crystal & system & theory & shortest adsorbate–surface Nb–Ir distance [Å] \\
\hline
NbCl$_5$(ads) on clean Ir(111) & not dissociated, surface concentration 0.98E14 cm-2 & rev-vdW-DF2 & 2.50 \\